DFT results

amorphous InGaO_x (In/Ga = 2/1), O atom (neighbours Ga at 1.90 Å (which has 4 O), In at 2.09 Å (5 O), Ga at 2.15 Å (4 O), In at 2.48 Å (6 O); 2.28 Å from the defect) at an O vacancy (charge +1; the missing O was bonded to 2 In and 2 Ga; nearest metals Ga at 1.8 Å, Ga at 1.9 Å, In at 2.6 Å, In at 2.9 Å and Ga at 3.4 Å) by r2SCAN meta-GGA (remark: not checked against measurements; a learned potential made the glass; this form is never the stable one in HSE06) => ¹⁷O a_iso -51.3 MHz, principal value of A(¹⁷O) with the smallest magnitude -39.9 MHz, intermediate-magnitude principal component of the oxygen-17 hyperfine interaction -40.0 MHz, largest-magnitude principal component of the oxygen-17 hyperfine interaction -74.1 MHz
amorphous InGaZnO4, O atom (neighbours Ga at 1.84 Å (which has 4 O), Zn at 1.92 Å (3 O), Zn at 1.94 Å (5 O); 2.42 Å from the defect) at interstitial H (charge 0; as H on metal; nearest metals Zn at 1.7 Å, Zn at 2.0 Å, Ga at 2.7 Å, Zn at 2.9 Å and In at 3.2 Å) by r2SCAN meta-GGA (remark: a learned potential made the glass; this form is never the stable one in HSE06) => ¹⁷O a_iso -32.1 MHz, principal value of A(¹⁷O) with the smallest magnitude -6.6 MHz, intermediate-magnitude principal component of the oxygen-17 hyperfine interaction -6.8 MHz, largest-magnitude principal component of the oxygen-17 hyperfine interaction -82.8 MHz
amorphous In-Ga-Zn oxide (In:Ga:Zn = 3:1:1), O atom (neighbours Ga at 1.83 Å (which has 3 O), Zn at 2.03 Å (5 O), In at 2.20 Å (6 O), In at 2.64 Å (6 O); 2.82 Å from the defect) at an O vacancy (charge +1; the missing O was bonded to 2 In, 1 Ga and 1 Zn; nearest metals Ga at 1.9 Å, In at 2.4 Å, In at 2.5 Å, Zn at 2.5 Å and In at 3.6 Å) by r2SCAN meta-GGA (remark: not checked against measurements; a learned potential made the glass; it may ionize in a larger cell; this form is never the stable one in HSE06) => ¹⁷O a_iso -48.6 MHz, principal value of A(¹⁷O) with the smallest magnitude -41.3 MHz, intermediate-magnitude principal component of the oxygen-17 hyperfine interaction -41.4 MHz, largest-magnitude principal component of the oxygen-17 hyperfine interaction -63.2 MHz
amorphous In-Ga-Zn oxide (In:Ga:Zn = 1:2:1), O atom (neighbours Ga at 1.87 Å (which has 4 O), Ga at 1.91 Å (5 O), Ga at 1.92 Å (5 O); 2.34 Å from the defect) at interstitial H (charge 0; as H on metal; nearest metals Zn at 1.7 Å, Zn at 2.6 Å, Ga at 2.9 Å, Ga at 3.2 Å and Zn at 3.3 Å) by r2SCAN meta-GGA (remark: a learned potential made the glass; the structure isn't a minimum in HSE06; this form is never the stable one in HSE06) => ¹⁷O a_iso -27.0 MHz, principal value of A(¹⁷O) with the smallest magnitude -17.9 MHz, intermediate-magnitude principal component of the oxygen-17 hyperfine interaction -17.9 MHz, largest-magnitude principal component of the oxygen-17 hyperfine interaction -45.3 MHz
amorphous In-Ga-Zn-O (In:Ga:Zn = 4:1:1), O atom (neighbours Ga at 1.83 Å (which has 4 O), In at 2.10 Å (3 O), In at 2.32 Å (5 O); 3.21 Å from the defect) at an O vacancy (charge +1; the missing O was bonded to 2 In and 1 Ga; nearest metals In at 1.5 Å, Ga at 2.6 Å, In at 2.7 Å, Zn at 3.2 Å and In at 4.7 Å) by r2SCAN meta-GGA (remark: not checked against measurements; a learned potential made the glass; this form is never the stable one in HSE06) => ¹⁷O a_iso -40.3 MHz, principal value of A(¹⁷O) with the smallest magnitude -29.2 MHz, intermediate-magnitude principal component of the oxygen-17 hyperfine interaction -29.4 MHz, largest-magnitude principal component of the oxygen-17 hyperfine interaction -62.4 MHz
amorphous In-Ga-Zn-O (In:Ga:Zn = 1:3:6), O atom (neighbours Ga at 1.94 Å (which has 5 O), Zn at 1.95 Å (3 O), Zn at 2.05 Å (5 O), In at 2.23 Å (6 O); 3.09 Å from the defect) at an O vacancy (charge +1; the missing O was bonded to 1 Ga and 3 Zn; nearest metals Zn at 1.8 Å, Zn at 2.1 Å, Zn at 2.3 Å, Ga at 2.7 Å and Zn at 2.9 Å) by r2SCAN meta-GGA (remark: not checked against measurements; a learned potential made the glass; this form is never the stable one in HSE06) => ¹⁷O a_iso -37.7 MHz, principal value of A(¹⁷O) with the smallest magnitude -28.9 MHz, intermediate-magnitude principal component of the oxygen-17 hyperfine interaction -29.2 MHz, largest-magnitude principal component of the oxygen-17 hyperfine interaction -55.0 MHz
amorphous GaZnO_x (Ga/Zn = 1/5), O atom (neighbours Zn at 1.89 Å (which has 2 O), Zn at 1.97 Å (4 O), Zn at 2.00 Å (4 O), Zn at 2.12 Å (4 O); 3.31 Å from the defect) at an O vacancy (charge +1; the missing O was bonded to 4 Zn; nearest metals Zn at 1.7 Å, Zn at 1.9 Å, Zn at 2.1 Å, Zn at 2.5 Å and Zn at 3.4 Å) by LAK on r2SCAN geometries (remark: not checked against measurements; a learned potential made the glass; this form is never the stable one in HSE06) => ¹⁷O a_iso -38.8 MHz, principal value of A(¹⁷O) with the smallest magnitude -24.8 MHz, intermediate-magnitude principal component of the oxygen-17 hyperfine interaction -24.9 MHz, largest-magnitude principal component of the oxygen-17 hyperfine interaction -66.6 MHz
amorphous InZnO_x (In/Zn = 1/3), O atom (neighbours Zn at 1.93 Å (which has 4 O), Zn at 2.02 Å (4 O), Zn at 2.04 Å (4 O), Zn at 2.20 Å (4 O); H at 2.30 Å; 2.3 Å from the defect) with the most spin in its sphere at an O vacancy holding two H (charge +1; as two H on metals; the missing O was bonded to 4 Zn; nearest metals Zn at 1.7 Å, Zn at 2.0 Å, Zn at 2.5 Å, Zn at 3.2 Å and Zn at 3.5 Å) by LAK on r2SCAN geometries (remark: a learned potential made the glass; the structure isn't a minimum in HSE06; this form is never the stable one in HSE06) => ¹⁷O a_iso -43.0 MHz, principal value of A(¹⁷O) with the smallest magnitude -10.0 MHz, intermediate-magnitude principal component of the oxygen-17 hyperfine interaction -11.0 MHz, largest-magnitude principal component of the oxygen-17 hyperfine interaction -109 MHz
amorphous GaZnO_x (Ga/Zn = 5/1), O atom (neighbours Ga at 1.84 Å (which has 4 O), Ga at 1.87 Å (5 O), Ga at 1.94 Å (3 O); 2.93 Å from the defect) at an O vacancy (charge +1; the missing O was bonded to 3 Ga; nearest metals Ga at 1.6 Å, Ga at 2.0 Å, Ga at 2.1 Å, Zn at 3.1 Å and Ga at 3.1 Å) by r2SCAN meta-GGA (remark: not checked against measurements; a learned potential made the glass; this form is never the stable one in HSE06) => ¹⁷O a_iso -82.0 MHz, principal value of A(¹⁷O) with the smallest magnitude -73.0 MHz, intermediate-magnitude principal component of the oxygen-17 hyperfine interaction -73.0 MHz, largest-magnitude principal component of the oxygen-17 hyperfine interaction -99.0 MHz
amorphous In-Ga oxide (In:Ga = 1:1), O atom (neighbours Ga at 1.83 Å (which has 3 O), In at 2.24 Å (6 O), In at 2.36 Å (7 O), In at 2.59 Å (6 O); 2.9 Å from the defect) at an O vacancy (charge +1; the missing O was bonded to 1 In and 2 Ga; nearest metals Ga at 1.7 Å, Ga at 1.7 Å, In at 2.6 Å, In at 3.6 Å and In at 3.9 Å) by LAK on r2SCAN geometries (remark: not checked against measurements; a learned potential made the glass; this form is never the stable one in HSE06) => ¹⁷O a_iso -50.3 MHz, principal value of A(¹⁷O) with the smallest magnitude -30.5 MHz, intermediate-magnitude principal component of the oxygen-17 hyperfine interaction -30.7 MHz, largest-magnitude principal component of the oxygen-17 hyperfine interaction -89.9 MHz
amorphous In-Zn oxide (In:Zn = 5:1), O atom (neighbours Zn at 1.98 Å (which has 4 O), In at 2.08 Å (5 O), In at 2.16 Å (5 O), In at 2.31 Å (6 O); 2.43 Å from the defect) at interstitial H (charge 0; as H on metal; nearest metals Zn at 1.7 Å, In at 2.1 Å, In at 3.0 Å, In at 3.1 Å and In at 3.2 Å) by HSE06 on r2SCAN geometries (remark: a learned potential made the glass; the structure isn't a minimum in HSE06; this form is never the stable one in HSE06) => ¹⁷O a_iso -27.6 MHz, principal value of A(¹⁷O) with the smallest magnitude -13.5 MHz, intermediate-magnitude principal component of the oxygen-17 hyperfine interaction -13.6 MHz, largest-magnitude principal component of the oxygen-17 hyperfine interaction -55.6 MHz
amorphous Ga-Zn oxide (Ga:Zn = 1:2), O atom (neighbours Ga at 1.83 Å (which has 3 O), Zn at 1.92 Å (4 O), Zn at 1.97 Å (4 O); 3.63 Å from the defect) at an O vacancy holding one H (charge 0; as H on metal; the missing O was bonded to 1 Ga and 3 Zn; nearest metals Ga at 2.0 Å, Zn at 2.0 Å, Zn at 2.3 Å, Zn at 2.6 Å and Ga at 3.5 Å) by HSE06 on r2SCAN geometries (remark: not checked against measurements; a learned potential made the glass; this form is never the stable one in HSE06) => ¹⁷O a_iso -75.0 MHz, principal value of A(¹⁷O) with the smallest magnitude -61.0 MHz, intermediate-magnitude principal component of the oxygen-17 hyperfine interaction -62.0 MHz, largest-magnitude principal component of the oxygen-17 hyperfine interaction -101 MHz